Zr2VFe3 [No. 194] / GGA-PBEsol / shear modulus G: 61 GPa / elastic modulus: 165 GPa
Ba2TiO4 [No. 139] / a fit to the RPA's screening (on r²SCAN's bands) / range-separation parameter: 1.40 Å⁻¹
Ti2Co12P7 [No. 174] / r²SCAN / density ρ: 7.29 g/cm^3 / E_hull (compound itself excluded from the hull): -5 meV atom⁻¹ / cohesive energy Ec: 4.93 eV atom⁻¹ / total DOS at the Fermi energy: 0.40 per eV per atom
Cu2MnTiO6 [No. 164] / r²SCAN+U / V/N: 12.4 Å3/atom
NaLiLu2(NO3)8 [P1] / HSE / E_form: -0.93 eV atom⁻¹
ScMg2Si2 [No. 11] / r²SCAN / total magnetic moment per atom: 0.01 μ_B/atom
ScZnIn [No. 216] / r²SCAN / density ρ: 5.86 g/cm^3 / E_hull (compound itself excluded from the hull): 63 meV atom⁻¹ / cohesive energy Ec: 3.05 eV atom⁻¹ / total DOS at the Fermi energy: 0.21 per eV per atom
VSbP [No. 139] / r²SCAN+rVV10 / E_form: -0.37 eV atom⁻¹